Simulation summary

Task: estimate the harmonic transition-state theory on RPBE//rev-vdW-DF2 result for the elementary step *HI → *H + *I on Ru(0001) (remark: the path may rise further; only an estimate, as no saddle converged).
Answer: log10 of the forward rate constant in s⁻¹ (200 °C) 12.3, log10 of the forward rate constant in s⁻¹ (300 °C) 12.3, log10 of the forward rate constant in s⁻¹ (400 °C) 12.3, log10 of the backward rate constant in s⁻¹ (300 °C, per site at unit coverages) -6.1 and log10 of the reaction probability per collision from the gas (300 °C) -1.1

Task: estimate the harmonic transition-state theory on rev-vdW-DF2 result for the reaction CHCHCCH* → CHCHC* + CH* on Al-terminated θ-CuAl2(001) (remark: this method missed its lab check on barriers).
Answer: log10 of the forward rate constant in s⁻¹ (200 °C) 0.7, log10 of the forward rate constant in s⁻¹ (300 °C) 2.8, log10 of the forward rate constant in s⁻¹ (400 °C) 4.3 and log10 of the backward rate constant in s⁻¹ (300 °C, per site at unit coverages) -0.8

Q: What does harmonic transition-state theory on optB88-vdW//rev-vdW-DF2 give for dissociation of adsorbed Si₂H₆ into 2 adsorbed SiH₃ on Mo(110) at a F precoverage of 7.1 nm⁻² (1.12 nm² cell) (remark: the same calculation in rev-vdW-DF2 missed its lab check on clean surfaces' barriers; the layer rearranges into a higher form than its reference, and a lower one may exist; an adsorbate has partly split; an adsorbed state may be short-lived; it may split as it lands; further bonds break past the saddle)?
A: The log10 of the forward rate constant in s⁻¹ (200 °C) is 10.4, the log10 of the forward rate constant in s⁻¹ (300 °C) is 10.8 and the log10 of the forward rate constant in s⁻¹ (400 °C) is 11.1.

Task: estimate the harmonic transition-state theory on optB88-vdW//rev-vdW-DF2 result for the elementary step CH₂C(O)CHC(CH₂)O* + O* → CH₂C(O)CHC(CH)O* + OH* on Rh(211) (remark: the same calculation in rev-vdW-DF2 missed its lab check on barriers).
Answer: log10 of the forward rate constant in s⁻¹ (200 °C, per site at unit coverages) -1.7, log10 of the forward rate constant in s⁻¹ (300 °C, per site at unit coverages) 0.8, log10 of the forward rate constant in s⁻¹ (400 °C, per site at unit coverages) 2.6 and log10 of the backward rate constant in s⁻¹ (300 °C, per site at unit coverages) -0.3

Q: What does harmonic transition-state theory on optB88-vdW//rev-vdW-DF2 give for the reaction HMe-amd* → Me-amd* + H* on Al/Ni-terminated NiAl(110) (HMe-amd: N,N'-dimethylacetamidine, Me-amd: N,N'-dimethylacetamidinate) (remark: the same calculation in rev-vdW-DF2 missed its lab check on barriers)?
A: The log10 of the forward rate constant in s⁻¹ (200 °C) is 10.7, the log10 of the forward rate constant in s⁻¹ (300 °C) is 11.4, the log10 of the forward rate constant in s⁻¹ (400 °C) is 11.9, the log10 of the backward rate constant in s⁻¹ (300 °C, per site at unit coverages) is 5.0 and the log10 of the reaction probability per collision from the gas (300 °C) is 0.0.

Task: estimate the harmonic transition-state theory on rev-vdW-DF2 result for the surface reaction CHC(O)O_ads → CO₂_ads + CH_ads over Ir(111) (remark: this method missed its lab check on barriers).
Answer: log10 of the forward rate constant in s⁻¹ (200 °C) 7.8, log10 of the forward rate constant in s⁻¹ (300 °C) 8.8, log10 of the forward rate constant in s⁻¹ (400 °C) 9.5 and log10 of the backward rate constant in s⁻¹ (300 °C, per site at unit coverages) 0.0

Task: estimate the harmonic transition-state theory on rev-vdW-DF2 result for dissociation of adsorbed C₂H₂ into CHC* and H* on Si-terminated NbSi₂(101̄2) (remark: this method missed its lab check on barriers).
Answer: log10 of the forward rate constant in s⁻¹ (200 °C) 5.1, log10 of the forward rate constant in s⁻¹ (300 °C) 6.5, log10 of the forward rate constant in s⁻¹ (400 °C) 7.5, log10 of the backward rate constant in s⁻¹ (300 °C, per site at unit coverages) 4.3 and log10 of the reaction probability per collision from the gas (300 °C) 0.0

Q: What does harmonic transition-state theory on optB88-vdW//rev-vdW-DF2 give for BBB_ads → B2_ads + B_ads on silicon-terminated tetragonal MoSi₂(112) (remark: the same calculation in rev-vdW-DF2 missed its lab check on barriers; the saddle has no imaginary mode on a rigid slab; the surface itself rearranges; the barrier may be too low, as DFT didn't follow the whole path)?
A: The log10 of the forward rate constant in s⁻¹ (200 °C) is 2.1, the log10 of the forward rate constant in s⁻¹ (300 °C) is 4.0 and the log10 of the forward rate constant in s⁻¹ (400 °C) is 5.3.